Computed values

With DFT-HSE06, we obtain for a (0001) film of NbNi3 (about 13 Å thick, with Ti for the outermost Nb) a computed electronic band gap of 0.00 eV.
Calculations on a tetragonal In5 Pt1(110) slab [I4/mcm] (d_slab = 10.5 Å) with DFT-PBEsol yield a computed electronic band gap of 0.00 eV.
Calculations on a thin (110)-oriented layer of Te1 Y5 (about 13 Å thick, with lutetium in place of the outermost yttrium) with vdW-DF-cx yield a computed electronic band gap of 0.00 eV.
Calculations on the (10-11) surface of Li6UO6 [R-3m] (5.2 Å film) with HISS+SOC yield a computed electronic band gap of 4.82 eV.
Calculations on an orthorhombic Cd2 Hg1 Se1 Te2(010) slab [Cmc21] (d_slab = 7.8 Å) with DFT-HSE06 yield a computed electronic band gap of 1.86 eV.
With DFT-HSE06, we obtain for a tetragonal As1 Ba1 Bi1 Cu1(100) slab [P4/nmm] (d_slab = 10.9 Å) a computed electronic band gap of 0.00 eV.
With DFT-HSE06, we obtain for a tetragonal C1 Ge3 Si2(100) slab [I-4m2] (slab thickness 3.7 Å, H-passivated) a computed electronic band gap of 1.81 eV.
With DFT-HSE06, we obtain for a rhombohedral ordered ScP0.5As0.5(11-20) slab [R-3m] (d_slab = 3.8 Å) a computed electronic band gap of 1.49 eV.
Calculations on Au2CuZn4 [R-3m] with DFT-HSE06 yield a computed electronic band gap of 0.00 eV.
Calculations on tetragonal Co3 Fe4 Pd1 [I4/mmm] with DFT-HSE06 yield a computed electronic band gap of 0.00 eV.
With DFT-HSE06, we obtain for the (010) surface of Cu2CdGeSSe3 [Cm] (12.0 Å film) a computed electronic band gap of 1.63 eV.
Calculations on rhombohedral Ba2 Ga6 Pd1 Pt1 [R-3m] with r2SCAN+SOC yield a computed electronic band gap of 0.00 eV.
Calculations on the (11-20) surface of SrCoNi2 [R-3m] (8.0 Å film) with DFT-r2SCAN yield a computed electronic band gap of 0.00 eV.
Calculations on orthorhombic Ag1 K2 Sb1 [Cmcm] with DFT-PBEsol yield a computed electronic band gap of 1.11 eV.
Calculations on a hexagonal Ba3 Bi2 Na3 P1(10-10) slab [P-62m] (d_slab = 21.7 Å) with DFT (LDA) yield a computed electronic band gap of 0.20 eV.
When TiAl3 (phase not stated) is measured, the band gap is 0 eV (metallic, no gap). With r2SCAN-L, we obtain for L12 titanium trialuminide [Pm-3m] a computed electronic band gap of 0.00 eV.
Calculations on a monoclinic Bi2 Br2 Mg1 Mn1 S4(110) slab [C2/m] (d_slab = 11.1 Å) with PBEsol+U (remark: not the ground state) yield a computed electronic band gap of 1.62 eV.
With HISS, we obtain for a trigonal La1 Mn1 O6 Sb1(11-20) slab [P312] (d_slab = 7.7 Å) a computed electronic band gap of 3.86 eV.
Calculations on Sn4P7N [R3] with DFT-HSE06 yield a computed electronic band gap of 0.00 eV.
Calculations on a hexagonal Al2 As3 Ga1(10-10) slab [P63mc] (d_slab = 3.5 Å) with DFT-r2SCAN yield a computed electronic band gap of 2.53 eV.
Calculations on monoclinic Cd1 Cs1 Na1 O2 [C2/c] with DD-r2SCANH yield a computed electronic band gap of 3.84 eV.
With HISS, we obtain for the (110) surface of Ag3CuAl3 [I4mm] (10.5 Å film) a computed electronic band gap of 0.00 eV.
With DFT (LDA), we obtain for a trigonal N4 Sc2 Zr3(10-10) slab [P-3m1] (d_slab = 11.1 Å) a computed electronic band gap of 0.00 eV.
With HLE17, we obtain for MgCeCu2 [P63/mmc] a computed electronic band gap of 0.00 eV.